Compound & System & Method & Remark & Quadrupole coupling C_Q of ⁷¹Ga [MHz] \\
\hline
low-density a-InGaZnO$_{4}$ (ρ = 5.24 g/cm³) & Ga atom (bonded to 4 O; 3.82 Å from the defect) at interstitial H (charge -1; as H on metal; nearest metals Ga at 1.6 Å, Zn at 1.8 Å, Ga at 3.0 Å, Zn at 3.2 Å and Ga at 3.3 Å) & LAK on r2SCAN geometries & such values missed their lab check; a learned potential made the glass; usually not the lowest form at this charge & 9.9 \\